First-principles data

As-doped wurtzite AlN (8.33% anion substitution), Al48N44As4 periodic cell, no epitaxial constraint, relaxed lattice, free of domain walls
functional: PBEsol
remark: not checked against measurements
piezoelectric constant e33: 1.44 C/m2
piezoelectric constant e31: -0.48 C/m2
piezoelectric constant e15: -0.32 C/m2
effective piezoelectric stress coefficient e31,f of a clamped film: -0.87 C/m2

Y-doped polar orthorhombic ZrO2 (Pca2₁) with Y on 12.5% of cation sites and charge-compensating vacancies on 3.12% of O sites, fully relaxed (zero stress), one Zr28Y4O62 SQS realization, single ferroelectric domain, Voigt axes 1 ∥ long lattice vector and 3 ∥ P counted from fluorite
functional: r²SCAN+rVV10
remark: not checked against measurements; a more distorted form of the stress-free polar phase is lower
piezoelectric constant e33: -1.02 C/m2
piezoelectric constant e31: -0.22 C/m2
piezoelectric constant e32: -1.27 C/m2
piezoelectric constant e15: 0.04 C/m2
piezoelectric constant e24: 0.79 C/m2

w-AlN:Yb with Yb at 16.7% of cation sites, zero stress, one Al40Yb8N48 special quasirandom structure (SQS), single-domain
functional: r²SCAN+rVV10
remark: not checked against measurements
piezoelectric constant e33: 1.86 C/m2
piezoelectric constant e31: -0.72 C/m2
piezoelectric constant e15: -0.34 C/m2
effective piezoelectric stress coefficient e31,f of a clamped film: -1.50 C/m2

Ca-Zr co-doped wurtzite AlN with 25% Ca and 25% Zr on the cation sites, zero stress, one Al24Ca12Zr12N48 special quasirandom structure (SQS), single-domain
functional: PBEsol
remark: not checked against measurements
piezoelectric constant e33: 3.01 C/m2
piezoelectric constant e31: -0.53 C/m2
piezoelectric constant e15: -0.30 C/m2
effective piezoelectric stress coefficient e31,f of a clamped film: -3.00 C/m2